Relaxed structures from a DFT study of an adatom of Si on free-standing monolayer WSi2N4

They can include metastable forms and reference structures, such as a clean host or a free molecule. Learned potentials proposed many of the starting structures, and made any amorphous part.

A slab (N144Si73W36, net moment 2 μB), relaxed in HSE06:
253
Lattice="17.3367 0 0 -8.6683 15.014 0 0 0 23" pbc="T T F"
N 1.444 0.834 6.93
N 4.333 0.834 6.927
N 7.224 0.834 6.926
N 10.114 0.834 6.927
N 13.003 0.834 6.93
N 15.892 0.834 6.932
N 0 3.335 6.93
N 2.889 3.336 6.927
N 5.779 3.336 6.926
N 8.668 3.336 6.926
N 11.558 3.336 6.927
N 14.447 3.336 6.93
N -1.445 5.838 6.928
N 1.445 5.838 6.927
N 4.334 5.839 6.926
N 7.224 5.839 6.925
N 10.113 5.839 6.926
N 13.003 5.838 6.927
N -2.889 8.341 6.927
N 0 8.341 6.927
N 2.889 8.341 6.926
N 5.779 8.341 6.926
N 8.668 8.341 6.926
N 11.558 8.341 6.926
N -4.335 10.844 6.927
N -1.445 10.843 6.927
N 1.445 10.844 6.927
N 4.335 10.844 6.927
N 7.224 10.844 6.927
N 10.112 10.844 6.927
N -5.78 13.346 6.928
N -2.89 13.346 6.927
N 0 13.346 6.927
N 2.89 13.346 6.928
N 5.78 13.346 6.93
N 8.668 13.346 6.93
Si 0 1.668 7.425
Si 2.889 1.668 7.421
Si 5.779 1.668 7.42
Si 8.668 1.668 7.42
Si 11.558 1.668 7.421
Si 14.447 1.668 7.425
Si -1.445 4.17 7.422
Si 1.445 4.17 7.421
Si 4.334 4.171 7.419
Si 7.224 4.171 7.419
Si 10.113 4.171 7.419
Si 13.002 4.17 7.421
Si -2.889 6.673 7.42
Si 0 6.673 7.42
Si 2.889 6.673 7.42
Si 5.779 6.673 7.419
Si 8.668 6.673 7.419
Si 11.558 6.673 7.42
Si -4.334 9.175 7.42
Si -1.445 9.175 7.42
Si 1.445 9.175 7.42
Si 4.334 9.175 7.42
Si 7.224 9.175 7.419
Si 10.113 9.175 7.42
Si -5.779 11.678 7.42
Si -2.89 11.678 7.42
Si 0 11.678 7.42
Si 2.89 11.678 7.42
Si 5.779 11.678 7.421
Si 8.668 11.678 7.421
Si -7.224 14.18 7.422
Si -4.334 14.18 7.42
Si -1.445 14.18 7.42
Si 1.445 14.18 7.42
Si 4.335 14.18 7.422
Si 7.224 14.18 7.425
N -0.001 1.668 9.159
N 2.888 1.669 9.155
N 5.779 1.668 9.153
N 8.668 1.668 9.153
N 11.559 1.669 9.155
N 14.448 1.668 9.159
N -1.445 4.169 9.156
N 1.445 4.169 9.155
N 4.334 4.17 9.153
N 7.224 4.171 9.152
N 10.113 4.171 9.153
N 13.002 4.169 9.155
N -2.889 6.673 9.154
N 0 6.673 9.154
N 2.889 6.673 9.153
N 5.779 6.673 9.152
N 8.668 6.673 9.152
N 11.558 6.673 9.153
N -4.334 9.175 9.153
N -1.445 9.175 9.154
N 1.445 9.175 9.153
N 4.334 9.175 9.153
N 7.224 9.175 9.153
N 10.113 9.175 9.153
N -5.779 11.678 9.154
N -2.89 11.678 9.154
N 0 11.678 9.154
N 2.89 11.678 9.154
N 5.78 11.678 9.155
N 8.667 11.678 9.155
N -7.225 14.18 9.156
N -4.334 14.18 9.154
N -1.445 14.18 9.153
N 1.445 14.18 9.154
N 4.335 14.18 9.156
N 7.223 14.18 9.159
W 0 0 10.401
W 2.89 0 10.396
W 5.779 0 10.395
W 8.668 0 10.395
W 11.557 0 10.396
W 14.447 0 10.401
W -1.445 2.503 10.401
W 1.445 2.502 10.4
W 4.335 2.503 10.395
W 7.224 2.503 10.395
W 10.112 2.503 10.395
W 13.003 2.502 10.4
W -2.89 5.005 10.397
W 0.001 5.005 10.397
W 2.89 5.005 10.395
W 5.779 5.005 10.394
W 8.668 5.005 10.394
W 11.557 5.005 10.395
W -4.334 7.507 10.395
W -1.445 7.507 10.396
W 1.445 7.507 10.395
W 4.334 7.507 10.395
W 7.224 7.507 10.394
W 10.113 7.507 10.395
W -5.779 10.009 10.395
W -2.889 10.009 10.396
W 0 10.009 10.396
W 2.889 10.009 10.395
W 5.779 10.009 10.395
W 8.668 10.009 10.395
W -7.224 12.511 10.396
W -4.334 12.512 10.396
W -1.445 12.512 10.396
W 1.445 12.512 10.396
W 4.334 12.511 10.396
W 7.224 12.512 10.4
N -0.006 1.665 11.648
N 2.892 1.669 11.638
N 5.779 1.669 11.637
N 8.668 1.669 11.637
N 11.555 1.669 11.638
N 14.453 1.665 11.648
N -1.445 4.173 11.638
N 1.446 4.173 11.638
N 4.335 4.171 11.637
N 7.224 4.171 11.636
N 10.112 4.171 11.637
N 13.001 4.173 11.638
N -2.89 6.673 11.638
N 0 6.673 11.638
N 2.89 6.673 11.637
N 5.779 6.673 11.636
N 8.668 6.673 11.636
N 11.557 6.673 11.637
N -4.334 9.175 11.637
N -1.445 9.175 11.638
N 1.445 9.175 11.637
N 4.334 9.174 11.637
N 7.224 9.174 11.637
N 10.113 9.174 11.637
N -5.779 11.677 11.638
N -2.889 11.677 11.638
N 0 11.677 11.638
N 2.889 11.677 11.638
N 5.778 11.675 11.638
N 8.669 11.675 11.638
N -7.222 14.179 11.638
N -4.334 14.18 11.638
N -1.445 14.18 11.637
N 1.444 14.18 11.638
N 4.332 14.179 11.638
N 7.224 14.187 11.648
Si 0.025 1.683 13.378
Si 2.896 1.669 13.372
Si 5.78 1.668 13.371
Si 8.667 1.668 13.371
Si 11.551 1.669 13.372
Si 14.422 1.683 13.378
Si -1.445 4.176 13.371
Si 1.449 4.176 13.372
Si 4.336 4.171 13.371
Si 7.224 4.171 13.37
Si 10.111 4.171 13.371
Si 12.998 4.176 13.372
Si -2.89 6.675 13.372
Si 0 6.675 13.372
Si 2.891 6.674 13.371
Si 5.779 6.673 13.37
Si 8.668 6.673 13.371
Si 11.557 6.674 13.371
Si -4.334 9.175 13.372
Si -1.445 9.176 13.372
Si 1.444 9.175 13.372
Si 4.334 9.173 13.371
Si 7.224 9.173 13.371
Si 10.114 9.174 13.371
Si -5.778 11.676 13.372
Si -2.889 11.677 13.372
Si -0.001 11.677 13.372
Si 2.888 11.676 13.372
Si 5.776 11.671 13.372
Si 8.671 11.671 13.372
Si -7.219 14.177 13.371
Si -4.332 14.179 13.372
Si -1.445 14.18 13.371
Si 1.443 14.179 13.372
Si 4.33 14.177 13.371
Si 7.223 14.151 13.377
N 1.454 0.832 13.859
N 4.338 0.833 13.865
N 7.224 0.834 13.864
N 10.109 0.833 13.865
N 12.994 0.832 13.859
N 15.892 0.834 13.903
N 0.003 3.346 13.859
N 2.891 3.338 13.863
N 5.78 3.337 13.863
N 8.668 3.337 13.863
N 11.556 3.338 13.863
N 14.444 3.345 13.859
N -1.445 5.842 13.864
N 1.446 5.842 13.864
N 4.335 5.839 13.863
N 7.224 5.839 13.863
N 10.112 5.839 13.863
N 13.001 5.842 13.865
N -2.889 8.342 13.864
N 0 8.342 13.864
N 2.889 8.341 13.864
N 5.779 8.34 13.863
N 8.668 8.34 13.863
N 11.558 8.341 13.864
N -4.333 10.843 13.864
N -1.445 10.843 13.864
N 1.444 10.843 13.864
N 4.332 10.84 13.864
N 7.224 10.841 13.863
N 10.115 10.841 13.865
N -5.776 13.344 13.864
N -2.889 13.345 13.864
N -0.001 13.345 13.864
N 2.887 13.344 13.864
N 5.773 13.339 13.859
N 8.674 13.339 13.859
Si 15.892 0.835 16.075

A slab (N144Si73W36, charge -1, net moment 1 μB), relaxed in r2SCAN+rVV10:
253
Lattice="17.354 0 0 -8.677 15.029 0 0 0 23" pbc="T T F"
N 1.446 0.835 6.891
N 4.338 0.834 6.892
N 7.231 0.835 6.892
N 10.123 0.834 6.892
N 13.015 0.834 6.891
N 15.908 0.84 6.873
N 0 3.341 6.888
N 2.892 3.339 6.891
N 5.784 3.339 6.891
N 8.677 3.339 6.891
N 11.569 3.339 6.891
N 14.461 3.341 6.888
N -1.446 5.845 6.889
N 1.446 5.844 6.89
N 4.338 5.844 6.89
N 7.231 5.843 6.89
N 10.123 5.844 6.89
N 13.015 5.844 6.89
N -2.892 8.349 6.889
N 0 8.349 6.889
N 2.892 8.349 6.889
N 5.784 8.349 6.889
N 8.677 8.349 6.889
N 11.569 8.349 6.889
N -4.338 10.854 6.889
N -1.446 10.854 6.89
N 1.445 10.854 6.889
N 4.337 10.853 6.888
N 7.231 10.853 6.888
N 10.124 10.853 6.888
N -5.784 13.359 6.889
N -2.893 13.359 6.892
N 0 13.359 6.892
N 2.891 13.359 6.889
N 5.78 13.356 6.873
N 8.681 13.356 6.873
Si -0.002 1.668 7.392
Si 2.89 1.668 7.393
Si 5.783 1.669 7.392
Si 8.678 1.669 7.392
Si 11.572 1.668 7.393
Si 14.463 1.668 7.393
Si -1.446 4.174 7.389
Si 1.445 4.173 7.39
Si 4.337 4.173 7.391
Si 7.231 4.174 7.39
Si 10.124 4.173 7.391
Si 13.017 4.173 7.39
Si -2.892 6.679 7.389
Si 0 6.679 7.389
Si 2.892 6.679 7.389
Si 5.784 6.68 7.389
Si 8.677 6.68 7.389
Si 11.569 6.679 7.389
Si -4.339 9.185 7.389
Si -1.446 9.184 7.389
Si 1.446 9.185 7.389
Si 4.339 9.186 7.389
Si 7.231 9.186 7.39
Si 10.123 9.186 7.389
Si -5.786 11.689 7.39
Si -2.893 11.689 7.39
Si 0 11.689 7.39
Si 2.893 11.689 7.39
Si 5.785 11.691 7.391
Si 8.677 11.691 7.391
Si -7.233 14.193 7.393
Si -4.341 14.193 7.392
Si -1.446 14.193 7.392
Si 1.448 14.193 7.392
Si 4.34 14.192 7.393
Si 7.231 14.194 7.361
N -0.003 1.671 9.12
N 2.891 1.669 9.124
N 5.784 1.669 9.123
N 8.677 1.669 9.123
N 11.57 1.669 9.124
N 14.464 1.671 9.12
N -1.446 4.177 9.119
N 1.446 4.173 9.121
N 4.338 4.173 9.122
N 7.231 4.173 9.122
N 10.123 4.173 9.122
N 13.015 4.173 9.121
N -2.893 6.68 9.12
N 0 6.68 9.12
N 2.892 6.679 9.12
N 5.785 6.679 9.12
N 8.677 6.679 9.12
N 11.569 6.679 9.12
N -4.338 9.184 9.12
N -1.446 9.185 9.121
N 1.446 9.184 9.12
N 4.339 9.184 9.12
N 7.231 9.183 9.12
N 10.123 9.184 9.12
N -5.784 11.689 9.12
N -2.893 11.689 9.122
N 0 11.689 9.122
N 2.891 11.689 9.12
N 5.783 11.691 9.119
N 8.679 11.691 9.119
N -7.233 14.191 9.121
N -4.341 14.194 9.123
N -1.446 14.193 9.123
N 1.448 14.194 9.123
N 4.34 14.19 9.121
N 7.23 14.194 9.082
W -1.446 2.504 10.37
W 1.443 2.501 10.374
W 4.336 2.503 10.374
W 7.231 2.503 10.373
W 10.125 2.503 10.374
W 13.018 2.501 10.374
W -2.893 5.009 10.372
W 0 5.009 10.372
W 2.891 5.009 10.372
W 5.784 5.009 10.372
W 8.677 5.009 10.372
W 11.57 5.009 10.372
W -4.339 7.515 10.372
W -1.446 7.515 10.372
W 1.446 7.515 10.372
W 4.339 7.515 10.371
W 7.231 7.515 10.371
W 10.123 7.515 10.371
W -5.786 10.02 10.371
W -2.893 10.019 10.372
W 0 10.019 10.372
W 2.893 10.02 10.371
W 5.787 10.022 10.371
W 8.675 10.023 10.371
W -4.341 12.524 10.373
W -1.446 12.524 10.373
W 1.448 12.524 10.373
W 4.341 12.524 10.372
W 10.12 12.525 10.372
W 7.231 12.554 10.368
W -5.792 15.027 10.376
W -2.894 15.027 10.374
W 0.002 15.027 10.374
W 2.899 15.027 10.376
W 5.811 15.013 10.368
W 8.65 15.013 10.368
N -0.016 1.659 11.626
N 2.89 1.668 11.625
N 5.784 1.669 11.624
N 8.677 1.669 11.624
N 11.571 1.669 11.625
N 14.477 1.66 11.626
N -1.446 4.177 11.621
N 1.447 4.176 11.622
N 4.338 4.174 11.623
N 7.231 4.174 11.623
N 10.123 4.174 11.623
N 13.014 4.176 11.623
N -2.893 6.68 11.623
N 0 6.68 11.623
N 2.893 6.68 11.622
N 5.784 6.679 11.622
N 8.677 6.679 11.622
N 11.569 6.68 11.622
N -4.339 9.184 11.622
N -1.446 9.185 11.623
N 1.446 9.184 11.622
N 4.339 9.183 11.62
N 7.231 9.185 11.622
N 10.122 9.183 11.62
N -5.785 11.688 11.622
N -2.893 11.689 11.623
N 0 11.689 11.623
N 2.892 11.688 11.622
N 5.789 11.7 11.624
N 8.673 11.7 11.624
N -7.25 14.187 11.631
N -4.34 14.193 11.624
N -1.446 14.193 11.624
N 1.447 14.193 11.624
N 4.357 14.187 11.631
N 7.231 14.197 11.56
Si 0.005 1.673 13.345
Si 14.457 1.673 13.345
Si 5.796 11.704 13.349
Si 8.665 11.705 13.349
Si 2.886 1.665 13.358
Si 5.782 1.667 13.357
Si 8.679 1.667 13.357
Si 11.575 1.665 13.358
Si -1.446 4.175 13.355
Si 1.447 4.178 13.355
Si 4.337 4.173 13.356
Si 7.231 4.173 13.356
Si 10.124 4.173 13.356
Si 13.015 4.178 13.355
Si -2.893 6.681 13.356
Si 0 6.681 13.356
Si 2.893 6.682 13.355
Si 5.785 6.681 13.354
Si 8.677 6.681 13.354
Si 11.568 6.682 13.355
Si -4.341 9.187 13.356
Si -1.446 9.186 13.356
Si 1.448 9.187 13.356
Si 4.34 9.189 13.352
Si 7.231 9.189 13.355
Si 10.121 9.189 13.352
Si -5.793 11.693 13.356
Si -2.895 11.69 13.357
Si 0.002 11.69 13.357
Si 2.9 11.693 13.356
Si -7.267 14.188 13.361
Si -4.348 14.191 13.356
Si -1.446 14.193 13.357
Si 1.455 14.191 13.356
Si 4.374 14.188 13.361
N 0.005 3.348 13.845
N 14.456 3.348 13.846
N 4.343 10.852 13.844
N 10.118 10.852 13.844
N -5.793 13.362 13.847
N 2.9 13.362 13.847
N 1.44 0.834 13.852
N 4.336 0.834 13.854
N 7.231 0.834 13.854
N 10.125 0.834 13.854
N 13.022 0.834 13.852
N 2.892 3.339 13.852
N 5.784 3.339 13.853
N 8.677 3.339 13.853
N 11.569 3.339 13.852
N -1.446 5.848 13.852
N 1.448 5.849 13.853
N 4.339 5.844 13.852
N 7.231 5.844 13.852
N 10.123 5.844 13.852
N 13.013 5.849 13.853
N 5.785 8.349 13.851
N 8.676 8.349 13.851
N -2.893 8.352 13.852
N 0 8.352 13.853
N 2.894 8.35 13.852
N 11.568 8.351 13.852
N -4.341 10.856 13.853
N -1.446 10.856 13.853
N 1.448 10.856 13.853
N 7.231 10.853 13.855
N 5.766 13.328 13.938
N 8.695 13.328 13.938
N -2.895 13.36 13.853
N 0.002 13.36 13.853
N 15.908 0.91 13.963
Si 7.23 14.153 14.467
Si 15.909 0.685 16.127

A slab (N144Si73W36, charge -1, net moment 1 μB), relaxed in HSE06:
253
Lattice="17.3367 0 0 -8.6683 15.014 0 0 0 23" pbc="T T F"
N 1.445 0.834 6.884
N 4.334 0.834 6.886
N 7.224 0.834 6.886
N 10.113 0.834 6.886
N 13.002 0.834 6.884
N 15.892 0.84 6.867
N 0 3.338 6.882
N 2.889 3.336 6.885
N 5.779 3.336 6.885
N 8.668 3.336 6.885
N 11.558 3.336 6.885
N 14.447 3.338 6.882
N -1.445 5.84 6.882
N 1.445 5.838 6.884
N 4.334 5.838 6.884
N 7.224 5.838 6.884
N 10.113 5.838 6.884
N 13.002 5.839 6.884
N -2.889 8.341 6.883
N 0 8.341 6.883
N 2.889 8.341 6.883
N 5.779 8.34 6.883
N 8.668 8.34 6.883
N 11.558 8.341 6.883
N -4.334 10.843 6.883
N -1.445 10.844 6.884
N 1.444 10.843 6.883
N 4.333 10.843 6.881
N 7.224 10.843 6.882
N 10.114 10.843 6.881
N -5.778 13.346 6.883
N -2.89 13.346 6.885
N 0 13.346 6.885
N 2.888 13.346 6.883
N 5.774 13.343 6.866
N 8.673 13.343 6.866
Si -0.002 1.667 7.387
Si 2.887 1.667 7.387
Si 5.778 1.667 7.386
Si 8.669 1.667 7.386
Si 11.56 1.667 7.387
Si 14.449 1.667 7.387
Si -1.445 4.17 7.383
Si 1.443 4.169 7.385
Si 4.333 4.169 7.384
Si 7.224 4.17 7.384
Si 10.114 4.169 7.384
Si 13.004 4.169 7.385
Si -2.889 6.673 7.383
Si 0 6.673 7.383
Si 2.889 6.673 7.383
Si 5.779 6.673 7.383
Si 8.668 6.673 7.383
Si 11.558 6.673 7.383
Si -4.335 9.176 7.383
Si -1.445 9.176 7.383
Si 1.445 9.176 7.383
Si 4.334 9.177 7.383
Si 7.224 9.177 7.384
Si 10.113 9.177 7.383
Si -5.78 11.678 7.384
Si -2.89 11.678 7.384
Si 0.001 11.678 7.384
Si 2.891 11.678 7.384
Si 5.779 11.68 7.385
Si 8.668 11.68 7.385
Si -7.226 14.179 7.387
Si -4.336 14.179 7.386
Si -1.445 14.18 7.386
Si 1.447 14.179 7.386
Si 4.336 14.179 7.387
Si 7.224 14.18 7.355
N -0.003 1.67 9.114
N 2.888 1.668 9.117
N 5.778 1.667 9.116
N 8.669 1.667 9.116
N 11.559 1.667 9.118
N 14.45 1.67 9.114
N -1.445 4.173 9.113
N 1.444 4.169 9.115
N 4.334 4.169 9.115
N 7.224 4.169 9.115
N 10.113 4.169 9.115
N 13.003 4.169 9.115
N -2.889 6.674 9.114
N 0 6.674 9.114
N 2.889 6.673 9.113
N 5.779 6.672 9.114
N 8.668 6.672 9.114
N 11.558 6.673 9.113
N -4.334 9.175 9.114
N -1.445 9.176 9.114
N 1.444 9.175 9.114
N 4.335 9.176 9.113
N 7.224 9.174 9.113
N 10.112 9.176 9.113
N -5.778 11.677 9.114
N -2.89 11.678 9.115
N 0 11.678 9.115
N 2.889 11.677 9.114
N 5.777 11.68 9.112
N 8.67 11.68 9.112
N -7.225 14.176 9.114
N -4.337 14.18 9.116
N -1.445 14.18 9.116
N 1.447 14.18 9.116
N 4.336 14.176 9.114
N 7.224 14.18 9.075
W 2.883 -0.001 10.361
W 5.777 -0.001 10.358
W 8.67 -0.001 10.358
W 11.564 -0.001 10.361
W -1.445 2.501 10.356
W 1.442 2.499 10.36
W 4.332 2.501 10.359
W 7.224 2.501 10.358
W 10.115 2.501 10.359
W 13.005 2.499 10.36
W -2.89 5.004 10.357
W 0 5.004 10.357
W 2.889 5.004 10.356
W 5.779 5.004 10.357
W 8.668 5.004 10.357
W 11.558 5.004 10.356
W -4.335 7.507 10.356
W -1.445 7.507 10.357
W 1.445 7.507 10.356
W 4.335 7.508 10.355
W 7.224 7.508 10.356
W 10.112 7.508 10.355
W -5.78 10.01 10.356
W -2.89 10.01 10.357
W 0 10.01 10.357
W 2.891 10.01 10.356
W 5.781 10.013 10.356
W 8.666 10.013 10.356
W -4.336 12.512 10.358
W -1.445 12.512 10.358
W 1.447 12.512 10.358
W 4.337 12.513 10.357
W 7.224 12.541 10.352
W 10.11 12.512 10.357
W 5.805 14.999 10.353
W 8.642 14.999 10.353
N 7.224 14.183 11.536
N -0.016 1.657 11.605
N 2.887 1.667 11.602
N 5.778 1.667 11.6
N 8.669 1.667 11.6
N 11.56 1.667 11.602
N 14.463 1.657 11.605
N -1.445 4.173 11.598
N 1.446 4.173 11.599
N 4.334 4.171 11.599
N 7.224 4.17 11.599
N 10.113 4.171 11.599
N 13.001 4.173 11.599
N -2.89 6.674 11.599
N 0 6.674 11.599
N 2.89 6.674 11.598
N 5.779 6.673 11.598
N 8.668 6.673 11.598
N 11.557 6.673 11.598
N -4.335 9.175 11.598
N -1.445 9.176 11.599
N 1.445 9.175 11.598
N 4.335 9.174 11.596
N 7.224 9.176 11.598
N 10.112 9.174 11.596
N -5.779 11.676 11.598
N -2.89 11.677 11.599
N 0 11.677 11.599
N 2.889 11.676 11.598
N 5.783 11.689 11.6
N 8.664 11.689 11.6
N -7.242 14.174 11.607
N -4.335 14.18 11.6
N -1.445 14.179 11.6
N 1.446 14.179 11.6
N 4.353 14.174 11.607
Si 0.002 1.671 13.325
Si 2.883 1.664 13.334
Si 5.776 1.666 13.333
Si 8.671 1.666 13.333
Si 11.564 1.664 13.334
Si 14.444 1.671 13.325
Si -1.445 4.171 13.33
Si 1.445 4.174 13.33
Si 4.333 4.169 13.331
Si 7.224 4.17 13.331
Si 10.114 4.169 13.331
Si 13.002 4.174 13.33
Si -2.89 6.675 13.331
Si 0 6.675 13.331
Si 2.89 6.676 13.33
Si 5.779 6.674 13.33
Si 8.668 6.674 13.33
Si 11.557 6.676 13.33
Si -4.337 9.178 13.331
Si -1.445 9.178 13.331
Si 1.447 9.178 13.331
Si 4.336 9.18 13.328
Si 7.224 9.18 13.331
Si 10.111 9.18 13.328
Si -5.787 11.681 13.332
Si -2.892 11.679 13.332
Si 0.003 11.679 13.332
Si 2.897 11.681 13.332
Si 5.79 11.693 13.326
Si 8.657 11.693 13.326
Si -7.259 14.173 13.338
Si -4.344 14.178 13.332
Si -1.445 14.179 13.333
Si 1.454 14.178 13.332
Si 4.369 14.173 13.338
N 1.438 0.833 13.829
N 4.332 0.834 13.83
N 7.224 0.834 13.83
N 10.115 0.834 13.83
N 13.009 0.833 13.829
N 0.005 3.346 13.822
N 2.889 3.336 13.828
N 5.779 3.336 13.829
N 8.668 3.336 13.829
N 11.558 3.336 13.828
N 14.442 3.346 13.822
N -1.445 5.843 13.827
N 1.447 5.844 13.828
N 4.335 5.839 13.827
N 7.224 5.838 13.828
N 10.113 5.839 13.827
N 13 5.844 13.828
N -2.89 8.344 13.828
N 0.001 8.344 13.828
N 2.891 8.342 13.827
N 5.779 8.34 13.827
N 8.668 8.341 13.827
N 11.556 8.343 13.827
N -4.337 10.845 13.829
N -1.445 10.845 13.829
N 1.447 10.845 13.829
N 4.338 10.841 13.82
N 7.223 10.843 13.832
N 10.109 10.841 13.82
N -5.786 13.348 13.823
N -2.891 13.347 13.829
N 0.002 13.347 13.829
N 2.897 13.349 13.823
N 5.758 13.314 13.918
N 8.689 13.314 13.917
N 15.892 0.913 13.951
Si 7.224 14.141 14.437
Si 15.892 0.643 16.134

A slab (N144Si73W36, charge -2, net moment 2 μB), relaxed in r2SCAN+rVV10:
253
Lattice="17.354 0 0 -8.677 15.029 0 0 0 23" pbc="T T F"
N 15.908 0.842 6.439
N 5.779 13.356 6.439
N 8.682 13.356 6.439
N 1.446 0.835 6.46
N 4.338 0.835 6.461
N 7.231 0.835 6.46
N 10.123 0.835 6.461
N 13.015 0.835 6.46
N 0 3.341 6.458
N 2.892 3.34 6.461
N 5.784 3.34 6.46
N 8.677 3.34 6.46
N 11.569 3.34 6.461
N 14.461 3.341 6.458
N -1.446 5.845 6.459
N 1.446 5.845 6.46
N 4.338 5.845 6.46
N 7.231 5.845 6.46
N 10.123 5.845 6.46
N 13.015 5.845 6.46
N -2.893 8.35 6.459
N 0 8.35 6.459
N 2.892 8.349 6.46
N 5.785 8.35 6.461
N 8.677 8.35 6.461
N 11.569 8.349 6.46
N -4.338 10.854 6.459
N -1.446 10.854 6.459
N 1.445 10.854 6.459
N 4.337 10.853 6.458
N 7.231 10.854 6.46
N 10.124 10.853 6.458
N -5.783 13.359 6.458
N -2.892 13.359 6.46
N 0 13.359 6.46
N 2.891 13.359 6.458
Si 7.231 14.194 6.935
Si -0.003 1.668 6.971
Si 2.889 1.668 6.971
Si 5.783 1.669 6.967
Si 8.678 1.669 6.967
Si 11.572 1.668 6.971
Si 14.464 1.668 6.971
Si -1.446 4.173 6.968
Si 1.444 4.173 6.969
Si 4.337 4.174 6.968
Si 7.231 4.175 6.967
Si 10.124 4.174 6.967
Si 13.017 4.173 6.968
Si -2.892 6.679 6.967
Si 0 6.679 6.967
Si 2.892 6.68 6.967
Si 5.784 6.681 6.968
Si 8.677 6.681 6.967
Si 11.57 6.68 6.967
Si -4.339 9.185 6.966
Si -1.446 9.184 6.966
Si 1.446 9.185 6.967
Si 4.339 9.187 6.969
Si 7.231 9.188 6.971
Si 10.123 9.187 6.968
Si -5.786 11.69 6.968
Si -2.893 11.689 6.966
Si 0 11.689 6.967
Si 2.894 11.69 6.968
Si 5.785 11.692 6.971
Si 8.677 11.692 6.971
Si -7.234 14.193 6.971
Si -4.341 14.193 6.968
Si -1.446 14.194 6.967
Si 1.448 14.193 6.968
Si 4.341 14.193 6.971
N 7.231 14.194 8.648
N -0.003 1.671 8.694
N 2.891 1.669 8.697
N 5.784 1.67 8.695
N 8.677 1.67 8.695
N 11.57 1.669 8.697
N 14.465 1.671 8.694
N -1.446 4.176 8.695
N 1.445 4.174 8.695
N 4.338 4.174 8.695
N 7.231 4.175 8.695
N 10.123 4.174 8.695
N 13.016 4.174 8.695
N -2.892 6.68 8.694
N 0 6.68 8.694
N 2.892 6.68 8.695
N 5.785 6.68 8.695
N 8.677 6.68 8.695
N 11.57 6.68 8.694
N -4.338 9.184 8.694
N -1.446 9.184 8.694
N 1.445 9.184 8.694
N 4.339 9.186 8.695
N 7.231 9.186 8.697
N 10.122 9.186 8.695
N -5.784 11.689 8.695
N -2.892 11.689 8.694
N 0 11.689 8.694
N 2.891 11.689 8.695
N 5.782 11.691 8.694
N 8.679 11.691 8.694
N -7.232 14.191 8.694
N -4.34 14.194 8.695
N -1.446 14.194 8.694
N 1.447 14.194 8.695
N 4.339 14.191 8.694
W 5.783 -0.001 9.946
W 8.679 -0.001 9.946
W 4.336 2.503 9.948
W 7.231 2.504 9.946
W 10.126 2.503 9.948
W -2.892 5.008 9.947
W -0.001 5.008 9.947
W 2.89 5.009 9.946
W 5.784 5.01 9.946
W 8.677 5.01 9.946
W 11.571 5.009 9.946
W -4.339 7.515 9.946
W -1.446 7.514 9.946
W 1.446 7.515 9.946
W 4.338 7.517 9.946
W 7.231 7.518 9.948
W 10.123 7.517 9.946
W -5.786 10.021 9.947
W -2.893 10.02 9.946
W 0 10.02 9.946
W 2.893 10.021 9.947
W -4.341 12.525 9.947
W -1.446 12.524 9.946
W 1.448 12.525 9.947
W 4.342 12.527 9.95
W 10.119 12.527 9.95
W 7.231 12.556 9.942
W 5.812 15.013 9.942
W 8.649 15.013 9.942
W 2.885 -0.001 9.95
W 11.576 -0.001 9.95
W 1.442 2.5 9.95
W 13.02 2.5 9.95
W 15.908 2.5 9.95
W 5.787 10.026 9.95
W 8.675 10.026 9.95
N 7.231 14.194 11.113
N -0.012 1.659 11.206
N 2.89 1.669 11.199
N 5.784 1.67 11.196
N 8.677 1.67 11.196
N 11.571 1.669 11.199
N 14.473 1.659 11.206
N -1.446 4.177 11.197
N 1.446 4.176 11.197
N 4.338 4.175 11.197
N 7.231 4.175 11.196
N 10.123 4.175 11.196
N 13.015 4.176 11.197
N -2.893 6.68 11.197
N 0 6.68 11.197
N 2.892 6.68 11.196
N 5.784 6.68 11.197
N 8.677 6.68 11.196
N 11.569 6.68 11.196
N -4.338 9.184 11.197
N -1.446 9.184 11.197
N 1.445 9.184 11.197
N 4.338 9.184 11.197
N 7.231 9.186 11.199
N 10.123 9.184 11.196
N -5.783 11.688 11.197
N -2.892 11.689 11.197
N -0.001 11.689 11.197
N 2.89 11.688 11.197
N 5.789 11.705 11.206
N 8.673 11.705 11.205
N -7.247 14.19 11.205
N -4.338 14.194 11.196
N -1.446 14.194 11.196
N 1.445 14.194 11.196
N 4.354 14.19 11.205
Si -0.033 1.629 12.946
Si 14.494 1.629 12.946
Si 2.876 1.661 12.934
Si 5.78 1.667 12.93
Si 8.681 1.667 12.93
Si 11.585 1.661 12.934
Si -1.446 4.16 12.935
Si 1.437 4.164 12.931
Si 4.333 4.172 12.93
Si 7.231 4.175 12.929
Si 10.128 4.172 12.93
Si 13.024 4.164 12.931
Si -2.892 6.675 12.931
Si -0.001 6.675 12.931
Si 2.891 6.68 12.93
Si 5.784 6.685 12.93
Si 8.677 6.685 12.93
Si 11.57 6.68 12.93
Si -4.342 9.187 12.931
Si -1.446 9.184 12.93
Si 1.449 9.187 12.931
Si 4.343 9.197 12.931
Si 7.231 9.203 12.934
Si 10.118 9.197 12.93
Si -5.798 11.697 12.935
Si -2.897 11.691 12.931
Si 0.004 11.691 12.931
Si 2.905 11.697 12.935
Si 5.804 11.738 12.946
Si 8.658 11.738 12.946
Si -7.283 14.187 12.946
Si -4.352 14.192 12.93
Si -1.446 14.193 12.93
Si 1.459 14.192 12.931
Si 4.39 14.187 12.946
N 1.441 0.832 13.431
N 4.336 0.835 13.426
N 7.231 0.835 13.427
N 10.125 0.835 13.426
N 13.021 0.832 13.431
N 0 3.333 13.419
N 2.891 3.338 13.426
N 5.784 3.34 13.427
N 8.677 3.34 13.427
N 11.57 3.338 13.426
N 14.461 3.333 13.419
N -1.446 5.842 13.427
N 1.446 5.843 13.427
N 4.339 5.844 13.427
N 7.231 5.845 13.427
N 10.123 5.844 13.427
N 13.015 5.843 13.427
N -2.893 8.349 13.427
N 0 8.349 13.428
N 2.894 8.35 13.427
N 5.786 8.352 13.426
N 8.675 8.352 13.426
N 11.567 8.35 13.427
N -4.341 10.856 13.427
N -1.446 10.855 13.427
N 1.448 10.856 13.427
N 4.345 10.857 13.419
N 7.231 10.861 13.431
N 10.117 10.857 13.419
N -5.791 13.363 13.419
N -2.894 13.361 13.427
N 0.001 13.361 13.427
N 2.898 13.363 13.419
N 15.908 0.846 13.52
N 5.775 13.354 13.52
N 8.686 13.354 13.52
Si 7.231 14.194 14.235
Si 7.229 14.192 16.561
